Simulation summary

IrMgSr₂O₆ (space group No. 225), biaxially strained by +2% in the (111) plane; PBE; lattice constant a: 8.025 Å; density: 6.272 g/cm³; mean distance to the nearest neighbour: 2.129 Å; shortest distance from Sr to its first shell of neighbours: 2.782 Å; longest distance from Sr to its first shell of neighbours: 2.870 Å; strain normal to the (111) plane: -1.401 %
Zn₂PCl (space group No. 156); PBE+D3; formation energy: -0.46 eV per atom
zircon-type ScPO₄, uniaxial [110] strain of +0.75%; PBEsol; lowest optical phonon at the zone centre (negative if imaginary): 121.0 cm⁻¹; mean electronic relative permittivity: 3.837; long-wavelength refractive index (mean over directions): 1.959
ordered AlAs₀.₅Sb₀.₅ (space group No. 160), biaxially strained by +0.8% in the (101̄0) plane; PBEsol; lattice constant c: 20.74 Å; density: 3.954 g/cm³; mean distance to the nearest neighbour: 2.526 Å; shortest distance from Sb to its first shell of neighbours: 2.618 Å; longest distance from Sb to its first shell of neighbours: 2.677 Å; strain normal to the (10-10) plane: -0.544 %
Zr₂PbBaO₆ (space group No. 123), uniaxial [110] strain of -3%; PBEsol; energy relative to the unstrained cell: 9.271 meV/atom; uniaxial stress, positive in tension: -6.683 GPa
Al₂CuNi (space group No. 123), ε = +3% along [001], all other strain components zero; revPBE; density of states within about 0.2 eV of the Fermi level: 0.239 states/eV per atom; mean Fermi velocity: 8.999 10⁵ m/s; energy relative to the unstrained cell: 5.727 meV/atom; uniaxial stress, positive in tension: 4.552 GPa
normal spinel TiMg₂O₄ (space group No. 227), P = 10 GPa; PBE; volume: 10.2 Å³ per atom
HgMg₂S₃ (space group No. 156); PBEsol; volume: 23.6 Å³ per atom
ZrRu₂PbO₆ (space group No. 123); r2SCAN (remark: doubtful); density of states at the Fermi level: 0.392 states/eV per atom
Sc4AlN5 (space group R-3m), -2.4% biaxial strain in the (0001) plane; PET-OMAD-S (machine-learned potential); volume: 10.2 Å³ per atom
BaSb₂O₆ (space group No. 162); PBE0@PBE; theoretical band gap: 5.41 eV
NbInC₂ (space group No. 186), biaxially strained by +2.4% in the (112̄0) plane; vdW-DF-C09 (remark: doubtful); mean electron effective mass: 0.65 electron masses
WMoS2Te2 (space group P-6m2), +4.5% biaxial strain in the (0001) plane; PET-OMat-S+D3(BJ) (machine-learned potential); energy relative to the unstrained cell: 50.20 meV/atom; mean in-plane stress, positive in tension: 8.009 GPa
VN (space group No. 194); WC (remark: doubtful: it includes the strain energy of another functional's geometry); energy relative to the rocksalt structure: -91.49 meV/atom
InKP₂S₇ (space group No. 5), biaxially strained by +3% in the (010) plane, cell otherwise fixed; HSE06@PBE; theoretical smallest direct gap: 3.079 eV
VTiHf₂O₈ (space group No. 8); PBE; largest spin moment on one atom: 0.665 μB
HfZrCSe (space group R3m), +1.2% biaxial strain in the (0001) plane; PBEsol; volume: 16.2 Å³ per atom
HfNa₃F₈ (space group No. 63), biaxially strained by -4.5% in the (010) plane; PET-OMAD-S (machine-learned potential); volume: 14.4 Å³ per atom
ordered InSe₀.₇₅S₀.₂₅ (space group No. 187); rev-vdW-DF2; formation energy: -0.51 eV per atom
RuZrC (space group No. 189); r²SCAN+rVV10; density of states within about 0.2 eV of the Fermi level: 0.468 states/eV per atom
CaCu2O2 (space group I41/amd), +0.8% uniaxial strain along [110]; LDA; energy relative to the unstrained cell: 0.167 meV/atom; uniaxial stress, positive in tension: 0.548 GPa
CsPbFBr2 (space group P4/mmm), -0.75% uniaxial strain along [110]; LDA; mean electron effective mass: 0.20 electron masses
MoS₂, sheet; SCAN; electron affinity: 4.42 eV
ordered Sn₀.₂Si₀.₈C (space group No. 156); PBE; lattice constant a: 3.194 Å; lattice constant c: 13.14 Å; density: 4.165 g/cm³; mean distance to the nearest neighbour: 1.910 Å; shortest distance from C to its first shell of neighbours: 1.850 Å; longest distance from C to its first shell of neighbours: 2.065 Å